DFT results

We ran r²SCAN on Va_N⁰ (next to 3 Hf and 3 Zr) in TaZr₂HfN₄ (P3m1) (32-atom cell, μ_i = μ_i(pure element)) (remark: doubtful) and found that its E_f is 3.62 eV.

When Ga₂Cr₃Mn (Amm2) is calculated with MACE-MPA-0 (machine-learned potential), the modulus of rigidity (Hill average) is 94.70 GPa, the aggregate Young's modulus Y (VRH) is 228.1 GPa, the maximum zone-centre phonon frequency ω_max of the modelled cell is 257.1 cm⁻¹, the ΔH_mix relative to Mn₂Ga (I4/mmm) and Cr₂Ga (I4/mmm) is -11.89 meV/atom, the VRH Poisson's ratio is 0.204 and the polycrystalline longitudinal sound velocity is 5.824 km/s.